Calculated properties

(101)-oriented α-cristobalite SiO2 with a single-silanol surface concentration of 4.9 × 10¹⁴ cm⁻², C atom (in C8H21HfN2O2; bonded to 2 H, N and C; one of 2 alike) of the adsorbed product of the step O-Hf(NEtMe)3* + glycol → O-Hf(NEtMe)2(OCH2CH2OH)* + HNEtMe (earlier: Hf(NEtMe)4 binds at O-H and loses NEtMe as HNEtMe), at a coverage of 0.61/nm²
functional: r2SCAN ΔSCF on r2SCAN+rVV10 geometries
remark: not checked against measurements; the product may have lower forms
carbon 1s core-electron binding energy shift (ΔCEBE) from C bonded to 2 H, N and C in gaseous tetrakis(ethylmethylamino)hafnium: 0.00 eV
initial-state part of the C 1s shift (relative to C bonded to 2 H, N and C in gaseous Hf(NEtMe)4): 0.60 eV
final-state (screening) part of the C 1s shift (relative to C bonded to 2 H, N and C in gaseous Hf(NEtMe)4): -0.60 eV

HfO2 (amorphous, 6.7 surface OH per nm²), C atom (bonded to H, 2 C and Zr; one of 5 alike) of intact adsorbed ZrCp(NMe2)3, at a coverage of 0.84/nm²
functional: PBEsol ΔSCF on r2SCAN+rVV10 geometries
remark: not checked against measurements; one small patch, and a learned potential made the glass; a bond of the surface opens
core-level C 1s binding-energy shift (relative to C bonded to H, 2 C and Zr in gaseous ZrCp(NMe2)3): -0.57 eV

clean (100)-oriented TiN surface, C atom (bonded to 3 H and C; 4.3 Å above the adsorbate-free surface's top heavy atom) of intact adsorbed tBuCOOH, at a coverage of 0.86/nm²
functional: r2SCAN ΔSCF on r2SCAN+rVV10 geometries
remark: not checked against measurements; at best metastable, as a reacted form is lower; the hole is probably overscreened in this small cell; a charge-transfer final state, so the main line may lie higher
core-level C 1s binding-energy shift (relative to C bonded to 3 H and C in gaseous tBuCOOH, after adding the adsorbate-free surface's work function): -1.84 eV
final-state (screening) part of the C 1s shift (relative to C bonded to 3 H and C in gaseous tBuCOOH, after adding the adsorbate-free surface's work function): -1.38 eV

clean (0001) surface of ruthenium, C atom (in C10H24N3W; bonded to N and 3 C; one of 2 alike) of reacted W(NtBu)2(NMe2)2 (split into C10H24N3W (on Ru) and C2H6N (on Ru)), at a coverage of 0.63/nm²
functional: r2SCAN ΔSCF on r2SCAN+rVV10 geometries
remark: not checked against measurements; other products may be lower
core-level C 1s binding-energy shift (relative to C bonded to N and 3 C in gaseous W(NtBu)2(NMe2)2, after adding the adsorbate-free surface's work function): -0.02 eV
initial-state part of the C 1s shift (relative to C bonded to N and 3 C in gaseous W(NtBu)2(NMe2)2, after adding the adsorbate-free surface's work function): 1.81 eV
final-state (screening) part of the C 1s shift (relative to C bonded to N and 3 C in gaseous W(NtBu)2(NMe2)2, after adding the adsorbate-free surface's work function): -1.83 eV

diamond cubic Si (Fd-3m), B on Si's site next to interstitial C, charge -1, atom: C with 1 B at 1.48 Å and 2 Si at 1.83 Å, part of the defect
functional: r2SCAN ΔSCF
remark: such values missed their lab check; one k-point can split like atoms by about 0.3 eV
C 1s XPS chemical shift vs. C on the Si site (q = 0): -2.76 eV
initial-state component of the C 1s XPS chemical shift, referenced to carbon substituting for silicon in the 0 charge state: -2.54 eV
C 1s XPS shift due to final-state effects (referenced to carbon substituting for silicon in the 0 charge state): -0.22 eV

4H-SiC, S replacing C, 4H polytype, charge 0, on the C site with 4 Si at 1.88 to 1.90 Å, atom: C with 4 Si at 1.84 to 1.90 Å, 3.2 Å from the defect
functional: r2SCAN ΔSCF
remark: such values missed their lab check
C 1s binding energy shift with respect to the corresponding site in the pristine bulk: 0.30 eV
C 1s XPS chemical shift vs. the mean of all carbon sites in the defect-free crystal: 0.28 eV
initial-state contribution to the C 1s core-level shift relative to the same site in the perfect crystal: 0.33 eV
final-state relaxation contribution to the C 1s BE shift from the perfect-lattice value at the same site: -0.03 eV

bare CoSi2(111), ending in a Si-Co-Si trilayer, C atom (bonded to H, C and S, and to Si of the surface; one of 2 alike) of intact adsorbed thiophene, coverage 0.91 per nm²
functional: r2SCAN ΔSCF on r2SCAN+rVV10 geometries
remark: not checked against measurements
core-level C 1s binding-energy shift (relative to C bonded to H, C and S in gaseous thiophene, after adding the adsorbate-free surface's work function): -0.92 eV
initial-state part of the C 1s shift (relative to C bonded to H, C and S in gaseous thiophene, after adding the adsorbate-free surface's work function): 1.74 eV
final-state (screening) part of the C 1s shift (relative to C bonded to H, C and S in gaseous thiophene, after adding the adsorbate-free surface's work function): -2.66 eV

clean (111) surface of aluminum, C atom (in CO; bonded to O, and to Al of the surface) of the adsorbed product of the step Mo(CO)6 → Mo(CO)5* + CO*, at a coverage of 0.91/nm²
functional: PBEsol ΔSCF on r2SCAN+rVV10 geometries
remark: not checked against measurements; the product may have lower forms
chemical shift ΔE_b of the C 1s photoelectron line after adding the work function of the surface without adsorbates, taking C attached to O and Mo in gas-phase Mo hexacarbonyl as zero: -3.45 eV

pristine (0001) facet of α-phase Al2O3, C atom (bonded to H and 2 C) of intact adsorbed thiophene, at a coverage of 0.73/nm²
functional: PBEsol ΔSCF on r2SCAN+rVV10 geometries
remark: not checked against measurements
core-level C 1s binding-energy shift (relative to C bonded to H and 2 C in gaseous thiophene): 0.06 eV

clean (110)-oriented RuAl surface, C atom (in C10H9Co2O4; bonded to 2 C and 2 Co) of reacted dicobalt hexacarbonyl tert-butylacetylene (split into C10H9Co2O4 (on Al and Ru), 2 × CO (on Ru) and H (on Ru)), at a coverage of 1.00/nm²
functional: RPBE ΔSCF on r2SCAN+rVV10 geometries
remark: not checked against measurements; other products may be lower
core-level C 1s binding-energy shift (relative to C bonded to 2 C and 2 Co in gaseous CCTBA, after adding the adsorbate-free surface's work function): -2.16 eV

bare a-InGaZnO4, C atom (bonded to H and 2 C, and to Zn of the surface) of intact adsorbed MgCp2, at a coverage of 0.86/nm²
functional: HSE06 ΔSCF on r2SCAN+rVV10 geometries
remark: not checked against measurements; one small patch, and a learned potential made the glass; partly dissociated, with a bond stretched by over 18%; at best metastable, as a reacted form is lower
shift in carbon 1s binding energy from that of carbon bonded to H, 2 C and Mg in gaseous bis(cyclopentadienyl)magnesium: -0.07 eV

clean (110) surface of molybdenum, C atom (bonded to 3 H and C) of intact adsorbed EtOH, at a coverage of 0.89/nm²
functional: PBEsol ΔSCF on r2SCAN+rVV10 geometries
remark: not checked against measurements
core-level C 1s binding-energy shift (relative to C bonded to 3 H and C in gaseous EtOH, after adding the adsorbate-free surface's work function): -0.48 eV